DFT results

## C11b AlCr2 (I4/mmm, No. 139), +1.5% uniaxial strain parallel to [001]
r2SCAN+rVV10 results
theoretical band gap: 0.00 eV

## In4SnSe7 (P-3m1, No. 164)
r2SCAN+rVV10 results
formation energy: -0.62 eV per atom

## Al2Co7 (P-3m1, No. 164), non-spin-polarized
GGA-PBEsol results
volume: 10.6 Å³ per atom

## C12H4F4At2O2 (P-1)
HSE06+D3(BJ) results
remark: doubtful: it includes the strain energy of another functional's geometry
formation energy: -0.34 eV per atom

## AlTi2BaO6 (Cm, No. 8), -1% uniaxial strain parallel to [001]
HSE results
theoretical band gap: 1.71 eV

## SrN6 (P21/m, No. 11), +1.5% uniaxial strain parallel to [100]
HSE06+BSE results
binding energy of the lowest direct exciton: 2.520 eV
reflectance at 589 nm: 8.418 %
refractive index at 589 nm: 1.817

## HgBeSiSe4 (I-4, No. 82)
PET-OMAD-S (machine-learned potential) results
bulk modulus: 44 GPa

## iron diboride (P6/mmm, No. 191)
vdW-DF2 results
net magnetic moment: 0.21 μB per atom